Calculated properties

[r2SCAN meta-GGA] amorphous InGaZnO4 of low density (5.24 g/cm³), In atom (bonded to 5 O; 2.71 Å from the defect) at interstitial H (charge -1; as a hydroxyl; nearest metals Zn at 2.5 Å, In at 2.7 Å, In at 2.7 Å, Zn at 3.1 Å and In at 3.3 Å) (remark: not checked against measurements; a learned potential made the glass; it may ionize in a larger cell; metals trap two of the electrons, and in HSE06 such forms are almost never as stable as charge +1; includes a lasting rearrangement of the glass; without the cell's charged background, about 0.2 eV higher per unit of positive charge; with the core hole its sign may differ): In 1s XPS binding energy shift (initial-state approximation) referenced to the mean of all In sites in the defect-free film = -0.13 eV, initial-state In 1s core-level binding energy shift relative to the same atom in the defect-free structure = -0.51 eV